Simulation summary

* hexagonal MgIn2HfO6 (space group P-6m2): vdW-DF2 computed lowest direct band-gap energy E_dir 0.257 eV
* trigonal ordered MoSSe0.5Te0.5 (space group P3m1), biaxially strained by -3% in the (0001) plane: LDA (VWN) computed lowest direct band-gap energy E_dir 1.071 eV